Within DD-PBE0 on HSE06 geometries, a defect pair of a hydrogen interstitial defect and a substitutional vanadium impurity at the silicon site in 4H-SiC (space group #186) (4H polytype, charge -2, spin 1, on the quasi-cubic site of Si, about Cs symmetry, nucleus: Si with 4 C at 1.84 to 1.96 Å and 1 H at 1.86 Å, 2.97 Å from the atom with the most spin) (remark: the isotropic part lacks core polarization) is found to have a Fermi-contact hyperfine coupling a for silicon-29 of -15.0 MHz and a b(²⁹Si) (A∥ = a + 2b) of -0.67 MHz.
Sulfur on a lattice site in c-Si (charge +1, spin 1/2, about Td symmetry, nucleus: Si with 4 Si at 2.36 Å, 6.59 Å from the atom with the most spin, mean of 12 alike) was studied in PBEsol on HSE06 geometries (remark: the isotropic part lacks core polarization), where its Fermi-contact hyperfine coupling a for silicon-29 equals -3.70 MHz and its b(²⁹Si) (A∥ = a + 2b) equals 0.00 MHz.